Calculated properties

Q: What does r2SCAN give for InGaB2As2P2 in P1 (remark: doubtful: it includes the strain energy of another functional's geometry)?
A: The energy of mixing from InGaB2As4 and InGaB2P4 in the Cm structure is 13.18 meV/atom.